We ran HSE06 on Tl2CeCu2S4 (C2/m) and found that its calculated smallest valence-to-conduction band separation at the same k-point is 1.79 eV, its ρ is 6.42 g/cm3 and its E_compound − E_competing phases is 30 meV atom⁻¹.